DFT results

## wurtzite MgTe (P63mc), +0.8% uniaxial strain along [0001]
DFT (PBE) results
ε_s: 8.0
measured: unstrained MgTe (β, wurtzite, P63mc): static permittivity = 6.1

## ZnSiN2 (R3m, rhombohedral), under 6 GPa
PBE+D3(BJ) results
remark: doubtful
ε_s: 10.2

## alpha-PbF2 (Pnma), +1.2% biaxial strain in the (001) plane
DFT (PBEsol) results
ε_s: 41.4
measured: unstrained PbF2 (phase not stated): static permittivity = 29.3

## MgSb2O6 (P42/mnm), +3% biaxial strain in the (001) plane
DFT (PBE) results
remark: doubtful
ε_s: 12.1

## ScGaAl2N4 (P-42m), -1.6% biaxial strain in the (001) plane
DFT (PBEsol) results
ε_s: 10.3

## HfSiO4 (F-43m, cubic)
DFT (PBEsol) results
ε_s: 3.8
measured: HfSiO4 (amorphous): static permittivity = 11

## ZrSSe (P3m1)
PBE+D3(BJ) results
remark: doubtful
ε_s: 43.7

## Al2GaAs3 (P3m1, trigonal), +0.8% strain applied along the [1-100] axis
DFT (PBEsol) results
remark: doubtful
ε_s: 13.1

## TiLa2CaO6 (R-3, rhombohedral)
DFT (PBE) results
ε_s: 121.6

## ScBiO3 (P3m1, trigonal)
DFT (PBEsol) results
ε_s: 77.3

## WSeTe (P63mc, hexagonal), +1.5% isotropic strain within the (0001) plane
PBE+D3(BJ) results
remark: doubtful
ε_s: 15.8

## LiAsF6 (R-3, rhombohedral), cell parameters taken from LiPF6
DFT (PBEsol) results
ε_s: 4.9